Computed values

pair of bare Ru(0001) and, as its reference, amorphous HfO₂ with 6.7 OH/nm², initial uptake of methoxo(methyl)bis(methylcyclopentadienyl)hafnium with no inhibitor, precursor supplied at 10 Pa | transition-state theory on r2SCAN+rVV10 (no better than guessing on published processes) (remark: this method missed its lab check on sticking probabilities; first steps on ideal surfaces, not a film's selectivity; one patch of a glass that a learned potential made; the limits are for a further step that takes 1 s or no time; this approach missed its lab check on selectivity; uptake on HfO2 may be too low; uptake on Ru(0001) may be too high) | lower limit of log10 of the uptake rate on Ru(0001) over that on HfO2 (150 °C): 0.0 | upper limit of log10 of the uptake rate on Ru(0001) over that on HfO2 (150 °C): 1.3